harmonic transition-state theory on r2SCAN+rVV10//rev-vdW-DF2 run on the reaction SiOC(CH3)(CHC(CH3)(O))* → acac* + Si* on Ru(0001), acac: acetylacetonate (remark: the same calculation in rev-vdW-DF2 missed its lab check on barriers) finished: log10 k_fwd (s⁻¹) at 200 °C = 7.1, log10 k_fwd (s⁻¹) at 300 °C = 8.2, log10 k_fwd (s⁻¹) at 400 °C = 8.9, log₁₀(k_−1/s⁻¹), reverse step, per site with θ = 1 for each reacting adsorbate, T = 300 °C = 7.1
harmonic transition-state theory on r2SCAN+rVV10//rev-vdW-DF2 run on H loss from cyclo[C(CH₂CH₃)CH₂CH₂CH₂CH₂CH]* to the surface, giving cyclo[C(CH₂CH₃)CH₂CH₂CH₂CHCH]* + H*, on Mo(110) (remark: the same calculation in rev-vdW-DF2 missed its lab check on barriers) finished: log10 k_fwd (s⁻¹) at 200 °C = 12.2, log10 k_fwd (s⁻¹) at 300 °C = 12.4, log10 k_fwd (s⁻¹) at 400 °C = 12.5, log₁₀(k_−1/s⁻¹), reverse step, per site with θ = 1 for each reacting adsorbate, T = 300 °C = 5.7, log10 of the probability of reaction per surface impingement from the gas at 300 °C = 0.0